Formula; System; Theory; Remark; E_vac − E_CBM [eV]
GaS; isolated sheet, two monolayers stacked with a 180° twist, sulfur above gallium; SCAN; -; 3.81
WSeTe; isolated sheet, 2L, θ = 180°, Se-over-hollow registry; RPBE; doubtful; 3.00
MoTe₂; isolated sheet; r²SCAN+rVV10; -; 3.82
SnS₂; isolated sheet, bilayer, 0° twist, S over deeper-lying S; PBE+D3(BJ); -; 5.22
GaSe; sheet, two layers, turned 180°, Se over Se; LDA; -; 4.34